Relaxed structures from a DFT study of Si on As's site at the Ga core of the Lomer edge dislocation in GaAs (F-43m)

They can include metastable forms and reference structures, such as a clean host or a free molecule. Learned potentials proposed many of the starting structures, and made any amorphous part.

The defect in the dipole's cell (As279Ga280Si, charge -1), relaxed in r2SCAN:
560
Lattice="19.9079 -20.1493 -2.0116 19.9108 20.1493 1.9971 0 0 16.0337" pbc="T T T"
Ga 5.545 -0.873 -0.07
Ga 19.951 -18.006 -0.009
As 22.043 -16.565 -0.006
As 18.074 -16.513 -0.007
Ga 20.439 -12.251 -0.008
Ga 24.431 -12.288 -0.01
Ga 16.544 -12.142 -0.006
Ga 12.631 -11.978 -0.005
As 26.512 -10.887 -0.01
As 18.531 -10.754 -0.007
As 22.453 -10.813 -0.009
As 10.617 -10.674 -0.004
As 14.638 -10.678 -0.006
Ga 8.632 -6.678 0.004
Ga 12.596 -6.673 -0.005
Ga 16.495 -6.562 -0.006
Ga 20.366 -6.475 -0.008
Ga 24.378 -6.469 -0.01
Ga 28.47 -6.379 -0.011
Ga 32.586 -6.378 -0.011
As 10.615 -5.363 -0.005
As 6.738 -5.228 -0.008
As 14.503 -5.223 -0.005
As 18.354 -5.036 -0.008
As 22.318 -5.028 -0.009
As 26.357 -4.976 -0.011
As 34.695 -4.976 -0.013
As 30.526 -4.855 -0.012
Ga 9.383 -1.237 -0.018
Ga 11.82 -1.234 -0.006
Ga 15.673 -0.82 -0.007
Ga 1.547 -0.745 -0.013
Ga 19.689 -0.741 -0.008
Ga 23.727 -0.698 -0.009
Ga 37.328 -0.699 -0.016
Ga 27.817 -0.62 -0.01
Ga 33.236 -0.621 -0.013
As 19.556 -19.407 1.996
Ga 18.292 -15.097 1.997
Ga 22.255 -15.143 1.996
As 20.327 -13.671 1.997
As 24.346 -13.739 1.995
As 16.476 -13.519 1.999
Ga 18.528 -9.359 1.997
Ga 22.454 -9.368 1.995
Ga 26.501 -9.397 1.994
Ga 10.617 -9.335 2.004
Ga 14.625 -9.332 1.999
As 8.611 -8.023 2.006
As 12.624 -8.016 2
As 16.577 -7.932 1.998
As 20.47 -7.899 1.996
As 24.464 -7.93 1.994
As 28.512 -7.877 1.993
Ga 10.609 -4.027 1.996
Ga 6.83 -3.857 1.989
Ga 14.38 -3.86 1.998
Ga 18.156 -3.623 1.996
Ga 22.128 -3.595 1.995
Ga 26.221 -3.519 1.994
Ga 34.836 -3.519 1.991
Ga 30.53 -3.361 1.992
As 8.785 -2.511 1.994
As 12.435 -2.51 1.998
As 5.111 -2.203 1.996
As 16.107 -2.213 1.997
As 20.047 -2.148 1.996
As 24.058 -2.118 1.995
As 36.995 -2.119 1.989
As 28.223 -2.023 1.994
As 32.83 -2.024 1.992
Ga 8.184 1.901 1.992
Ga 13.047 1.912 1.997
Ga 4.049 2.09 1.998
Ga 17.179 2.099 1.997
Ga 21.192 2.147 1.996
Ga 25.129 2.207 1.996
Ga 35.925 2.205 1.99
Ga 28.792 2.682 1.993
Ga 32.26 2.68 1.992
As 10.622 3.108 2.001
As 6.239 3.463 2.002
As 14.994 3.467 1.999
As 19.098 3.584 1.997
As 23.068 3.638 1.996
As 26.77 3.933 1.994
As 34.283 3.931 1.992
As 30.526 4.277 1.993
Ga 8.602 7.713 2
Ga 12.638 7.718 2
Ga 16.714 7.867 1.998
Ga 20.706 7.903 1.997
Ga 24.597 8.012 1.995
Ga 28.51 8.174 1.994
As 10.618 9.242 2
As 14.634 9.266 1.999
As 18.691 9.338 1.998
As 22.611 9.4 1.995
As 26.504 9.474 1.994
Ga 24.641 13.605 1.996
Ga 16.771 13.684 1.999
Ga 20.787 13.683 2
As 18.826 15.122 1.996
As 22.781 15.126 1.977
Ga 19.951 -18.007 4.001
As 22.042 -16.566 4
As 18.074 -16.513 4.001
Ga 24.431 -12.286 3.999
Ga 20.438 -12.248 4.001
Ga 16.544 -12.142 4.003
Ga 12.632 -11.981 4.005
As 26.512 -10.886 3.998
As 18.53 -10.752 4.002
As 22.453 -10.812 3.999
As 10.618 -10.677 4.007
As 14.638 -10.678 4.003
Ga 8.629 -6.672 4.005
Ga 12.593 -6.672 4.003
Ga 16.494 -6.562 4.002
Ga 20.365 -6.475 4
Ga 24.377 -6.469 3.999
Ga 28.47 -6.379 3.998
Ga 32.586 -6.379 3.997
As 10.612 -5.359 4.003
As 6.726 -5.22 3.999
As 14.5 -5.222 4.003
As 18.353 -5.036 4.001
As 22.317 -5.028 4
As 26.357 -4.976 3.998
As 34.696 -4.976 3.996
As 30.527 -4.855 3.997
Ga 9.389 -1.241 3.999
Ga 11.825 -1.237 4.003
Ga 5.544 -0.838 4.001
Ga 15.673 -0.821 4.001
Ga 1.542 -0.748 4.003
Ga 19.689 -0.741 4.001
Ga 23.727 -0.698 3.999
Ga 37.328 -0.7 3.993
Ga 27.819 -0.621 3.998
Ga 33.236 -0.621 3.996
As 7.742 0.527 4.002
As 13.478 0.529 4.002
As 3.675 0.692 4.008
As 17.552 0.694 4.001
As 21.585 0.745 4
As 25.622 0.817 4
As 35.432 0.816 3.994
As 29.282 1.344 3.997
As 31.77 1.342 3.996
Ga 10.621 4.63 4.004
Ga 6.401 4.904 4.004
Ga 14.833 4.91 4.003
Ga 18.886 5.009 4.002
Ga 22.851 5.055 4.001
Ga 26.68 5.307 3.999
Ga 34.373 5.304 3.996
Ga 30.526 5.578 3.997
As 8.583 6.21 4.005
As 12.655 6.215 4.005
As 16.797 6.412 4.003
As 20.814 6.477 4.001
As 24.665 6.632 3.999
As 28.517 6.838 3.998
As 32.537 6.836 3.996
Ga 10.62 10.746 4.005
Ga 14.647 10.756 4.004
Ga 18.692 10.783 4.003
Ga 22.614 10.794 4.001
Ga 26.513 10.82 3.999
As 16.68 12.22 4.003
As 24.564 12.221 3.996
As 12.632 12.273 4.004
As 20.671 12.25 4
Ga 22.99 16.519 3.993
Ga 19.021 16.555 3.999
As 21.098 17.999 3.996
As 19.556 -19.407 6.006
Ga 18.292 -15.097 6.005
Ga 22.255 -15.143 6.004
As 20.328 -13.671 6.003
As 24.346 -13.739 6.002
As 16.477 -13.52 6.006
Ga 18.528 -9.359 6.006
Ga 22.454 -9.368 6.004
Ga 26.501 -9.397 6.003
Ga 10.614 -9.33 6.009
Ga 14.624 -9.331 6.007
As 8.606 -8.014 6.01
As 12.622 -8.014 6.008
As 16.576 -7.932 6.007
As 20.47 -7.899 6.005
As 24.464 -7.93 6.003
As 28.513 -7.877 6.002
Ga 10.611 -4.028 6.008
Ga 6.84 -3.866 6.008
Ga 14.381 -3.861 6.008
Ga 18.156 -3.623 6.005
Ga 22.128 -3.595 6.004
Ga 26.221 -3.52 6.002
Ga 34.836 -3.52 6.001
Ga 30.53 -3.361 6.002
As 8.786 -2.512 6.008
As 12.435 -2.51 6.009
As 5.116 -2.216 6.011
As 16.107 -2.213 6.006
As 20.047 -2.148 6.005
As 24.058 -2.118 6.004
As 36.995 -2.119 5.999
As 28.224 -2.023 6.002
As 32.83 -2.024 6.001
Ga 8.175 1.898 6.01
Ga 13.046 1.91 6.006
Ga 4.049 2.091 6.012
Ga 17.178 2.099 6.005
Ga 21.191 2.146 6.004
Ga 25.129 2.206 6.004
Ga 35.926 2.204 5.998
Ga 28.792 2.681 6.002
Ga 32.26 2.68 6.001
As 10.618 3.106 6.008
As 6.238 3.464 6.01
As 14.992 3.466 6.007
As 19.097 3.584 6.006
As 23.068 3.637 6.005
As 26.77 3.932 6.002
As 34.284 3.93 6
As 30.527 4.277 6.001
Ga 8.602 7.714 6.009
Ga 12.638 7.719 6.008
Ga 16.713 7.865 6.007
Ga 20.705 7.901 6.006
Ga 24.597 8.009 6.004
Ga 28.511 8.172 6.003
As 10.619 9.242 6.009
As 14.634 9.266 6.008
As 18.69 9.336 6.007
As 22.611 9.397 6.004
As 26.504 9.472 6.003
Ga 24.644 13.588 6.002
Ga 16.77 13.681 6.007
Ga 20.777 13.672 6.005
As 18.826 15.122 6.005
As 22.784 15.111 6.003
Ga 19.952 -18.006 8.012
As 22.043 -16.565 8.005
As 18.075 -16.513 8.009
Ga 20.439 -12.251 8.009
Ga 24.431 -12.289 8.008
Ga 16.545 -12.142 8.01
Ga 12.632 -11.981 8.01
As 26.512 -10.887 8.007
As 18.531 -10.754 8.01
As 22.453 -10.814 8.008
As 10.618 -10.677 8.01
As 14.638 -10.679 8.01
Ga 8.629 -6.672 8.015
Ga 12.593 -6.672 8.012
Ga 16.494 -6.562 8.011
Ga 20.365 -6.475 8.009
Ga 24.378 -6.47 8.007
Ga 28.47 -6.379 8.006
Ga 32.586 -6.379 8.005
As 10.612 -5.359 8.014
As 6.726 -5.22 8.018
As 14.501 -5.222 8.012
As 18.353 -5.036 8.01
As 22.317 -5.028 8.008
As 26.357 -4.976 8.007
As 34.696 -4.976 8.005
As 30.527 -4.855 8.006
Ga 9.389 -1.241 8.017
Ga 11.825 -1.237 8.014
Ga 5.545 -0.836 8.019
Ga 15.673 -0.82 8.01
Ga 1.542 -0.748 8.021
Ga 19.689 -0.741 8.009
Ga 23.727 -0.698 8.008
Ga 37.328 -0.7 8.005
Ga 27.819 -0.621 8.007
Ga 33.236 -0.621 8.005
As 7.743 0.527 8.018
As 13.478 0.529 8.011
As 3.675 0.692 8.017
As 17.552 0.695 8.009
As 21.585 0.745 8.009
As 25.622 0.817 8.008
As 35.432 0.816 8.003
As 29.282 1.344 8.006
As 31.77 1.342 8.005
Ga 10.622 4.63 8.013
Ga 6.402 4.903 8.016
Ga 14.832 4.909 8.011
Ga 18.885 5.008 8.01
Ga 22.851 5.054 8.009
Ga 26.679 5.306 8.007
Ga 34.375 5.302 8.004
Ga 30.527 5.577 8.006
As 8.583 6.21 8.013
As 12.655 6.214 8.011
As 16.796 6.411 8.011
As 20.814 6.476 8.01
As 24.665 6.63 8.008
As 28.517 6.836 8.007
As 32.538 6.833 8.005
Ga 10.62 10.746 8.013
Ga 14.647 10.756 8.012
Ga 18.691 10.782 8.011
Ga 22.614 10.792 8.008
Ga 26.515 10.818 8.007
As 16.681 12.22 8.012
As 20.671 12.249 8.01
As 24.565 12.218 8.007
As 12.633 12.273 8.013
Ga 22.982 16.519 8.009
Ga 19.017 16.552 8.01
As 21.094 18 8.009
As 19.555 -19.408 10.013
Ga 18.292 -15.098 10.014
Ga 22.256 -15.148 10.013
As 20.329 -13.674 10.013
As 24.347 -13.742 10.012
As 16.477 -13.52 10.015
Ga 18.529 -9.36 10.014
Ga 22.454 -9.369 10.012
Ga 26.501 -9.397 10.011
Ga 10.617 -9.335 10.013
Ga 14.626 -9.332 10.015
As 8.611 -8.022 10.013
As 12.624 -8.016 10.015
As 16.577 -7.932 10.015
As 20.47 -7.9 10.013
As 24.464 -7.93 10.011
As 28.512 -7.877 10.01
Ga 10.609 -4.026 10.021
Ga 6.831 -3.858 10.027
Ga 14.38 -3.86 10.017
Ga 18.156 -3.623 10.014
Ga 22.129 -3.595 10.013
Ga 26.221 -3.519 10.011
Ga 34.836 -3.519 10.01
Ga 30.53 -3.361 10.011
As 8.785 -2.511 10.023
As 12.435 -2.51 10.019
As 5.112 -2.204 10.024
As 16.107 -2.212 10.015
As 20.047 -2.148 10.014
As 24.058 -2.118 10.012
As 36.995 -2.119 10.009
As 28.223 -2.023 10.011
As 32.83 -2.024 10.009
Ga 8.185 1.901 10.029
Ga 13.047 1.912 10.016
Ga 4.049 2.09 10.026
Ga 17.179 2.099 10.014
Ga 21.191 2.146 10.013
Ga 25.128 2.206 10.013
Ga 35.926 2.204 10.008
Ga 28.792 2.681 10.011
Ga 32.26 2.68 10.01
As 10.623 3.108 10.015
As 6.24 3.462 10.018
As 14.994 3.466 10.015
As 19.098 3.584 10.014
As 23.068 3.637 10.014
As 26.77 3.933 10.011
As 34.283 3.93 10.009
As 30.526 4.277 10.01
Ga 8.602 7.713 10.018
Ga 12.638 7.718 10.016
Ga 16.713 7.865 10.015
Ga 20.705 7.901 10.013
Ga 24.597 8.01 10.012
Ga 28.511 8.172 10.011
As 10.618 9.241 10.017
As 14.633 9.266 10.016
As 18.69 9.336 10.015
As 22.611 9.397 10.013
As 26.504 9.472 10.012
Ga 24.644 13.588 10.013
Ga 16.77 13.681 10.016
Ga 20.777 13.673 10.015
As 18.826 15.123 10.016
As 22.784 15.111 10.015
Ga 19.951 -18.008 12.018
As 22.045 -16.571 12.016
As 18.074 -16.514 12.018
Ga 20.439 -12.252 12.017
Ga 24.431 -12.29 12.016
Ga 16.545 -12.142 12.019
Ga 12.631 -11.978 12.02
As 26.512 -10.887 12.015
As 18.532 -10.754 12.018
As 22.454 -10.814 12.016
As 10.617 -10.674 12.021
As 14.638 -10.678 12.019
Ga 8.633 -6.679 12.016
Ga 12.597 -6.673 12.019
Ga 16.495 -6.562 12.019
Ga 20.366 -6.475 12.017
Ga 24.378 -6.47 12.015
Ga 28.471 -6.379 12.014
Ga 32.586 -6.378 12.013
As 10.616 -5.363 12.022
As 6.738 -5.229 12.024
As 14.503 -5.223 12.02
As 18.354 -5.037 12.018
As 22.318 -5.028 12.017
As 26.357 -4.976 12.015
As 34.695 -4.975 12.014
As 30.526 -4.855 12.015
Ga 9.384 -1.235 12.034
Ga 11.82 -1.233 12.023
Ga 15.673 -0.819 12.019
Ga 1.548 -0.744 12.037
Ga 19.69 -0.741 12.018
Ga 23.727 -0.698 12.017
Ga 37.328 -0.699 12.014
Ga 27.817 -0.62 12.015
Ga 33.236 -0.621 12.014
As 7.734 0.53 12.02
As 13.478 0.53 12.02
As 3.686 0.684 12.016
As 17.553 0.695 12.018
As 21.585 0.745 12.017
As 25.621 0.818 12.017
As 35.431 0.816 12.011
As 29.281 1.343 12.015
As 31.77 1.342 12.014
Ga 10.623 4.629 12.022
Ga 6.402 4.899 12.026
Ga 14.833 4.91 12.02
Ga 18.886 5.009 12.018
Ga 22.851 5.055 12.018
Ga 26.68 5.307 12.016
Ga 34.373 5.304 12.013
Ga 30.527 5.578 12.014
As 8.583 6.208 12.022
As 12.655 6.215 12.02
As 16.797 6.412 12.02
As 20.815 6.477 12.018
As 24.666 6.632 12.017
As 28.517 6.837 12.015
As 32.537 6.836 12.013
Ga 10.62 10.746 12.021
Ga 14.647 10.756 12.02
Ga 18.692 10.784 12.019
Ga 22.614 10.794 12.016
Ga 26.514 10.82 12.016
As 16.68 12.22 12.02
As 24.564 12.221 12.019
As 12.632 12.273 12.021
As 20.671 12.251 12.021
Ga 22.989 16.518 12.025
Ga 19.021 16.555 12.022
As 21.098 18 12.023
Ga 5.544 -0.878 12.09
As 19.556 -19.408 14.023
Ga 18.292 -15.098 14.022
Ga 22.256 -15.148 14.02
As 20.329 -13.674 14.021
As 24.346 -13.742 14.02
As 16.477 -13.52 14.023
Ga 18.529 -9.36 14.022
Ga 22.454 -9.368 14.02
Ga 26.501 -9.397 14.019
Ga 10.614 -9.329 14.025
Ga 14.625 -9.332 14.023
As 8.608 -8.014 14.027
As 12.624 -8.016 14.024
As 16.577 -7.932 14.023
As 20.47 -7.9 14.021
As 24.464 -7.93 14.02
As 28.512 -7.877 14.019
Ga 10.622 -4.026 14.025
Ga 14.387 -3.86 14.024
Ga 6.797 -3.846 14.024
Ga 18.159 -3.623 14.022
Ga 22.129 -3.595 14.021
Ga 26.22 -3.519 14.019
Ga 34.832 -3.517 14.018
Ga 30.528 -3.357 14.018
As 8.79 -2.531 14.024
As 12.446 -2.508 14.025
Si 5.149 -2.22 14.029
As 16.112 -2.212 14.023
As 20.049 -2.147 14.022
As 24.057 -2.118 14.021
As 36.987 -2.12 14.016
As 28.221 -2.023 14.019
As 32.826 -2.024 14.017
Ga 8.18 1.892 14.026
Ga 13.046 1.913 14.024
Ga 4.046 2.075 14.028
Ga 17.179 2.099 14.022
Ga 21.192 2.147 14.021
Ga 25.129 2.207 14.021
Ga 35.925 2.204 14.015
Ga 28.792 2.682 14.019
Ga 32.26 2.68 14.018
As 10.623 3.106 14.025
As 6.237 3.457 14.027
As 14.994 3.467 14.024
As 19.098 3.584 14.023
As 23.068 3.638 14.022
As 26.77 3.933 14.02
As 34.283 3.931 14.017
As 30.526 4.277 14.018
Ga 8.603 7.712 14.026
Ga 12.638 7.718 14.025
Ga 16.714 7.867 14.024
Ga 20.706 7.903 14.022
Ga 24.597 8.012 14.02
Ga 28.51 8.174 14.019
As 10.618 9.241 14.026
As 14.634 9.266 14.025
As 18.691 9.338 14.024
As 22.611 9.4 14.022
As 26.504 9.474 14.021
Ga 24.641 13.604 14.019
Ga 16.771 13.683 14.024
Ga 20.787 13.684 14.022
As 18.826 15.123 14.025
As 22.782 15.127 14.042
As 7.737 0.531 16.034
As 13.478 0.53 16.027
As 3.685 0.685 16.042
As 17.553 0.695 16.026
As 21.585 0.745 16.026
As 25.621 0.818 16.026
As 35.431 0.816 16.02
As 29.282 1.344 16.023
As 31.77 1.342 16.022
Ga 10.623 4.629 16.028
Ga 6.402 4.899 16.028
Ga 14.833 4.91 16.028
Ga 18.886 5.009 16.027
Ga 22.852 5.056 16.026
Ga 26.68 5.308 16.024
Ga 34.373 5.304 16.021
Ga 30.526 5.578 16.023
As 8.583 6.209 16.03
As 12.655 6.215 16.029
As 16.797 6.412 16.028
As 20.815 6.478 16.027
As 24.666 6.633 16.025
As 28.517 6.838 16.023
As 32.537 6.836 16.022
Ga 10.62 10.746 16.03
Ga 14.647 10.757 16.029
Ga 18.695 10.787 16.028
Ga 22.616 10.799 16.025
Ga 26.512 10.825 16.024
As 16.681 12.222 16.028
As 24.564 12.227 16.025
As 12.633 12.274 16.029
As 20.673 12.256 16.027
Ga 19.017 16.561 16.028
Ga 23.058 16.591 16.027
As 21.09 17.986 16.026
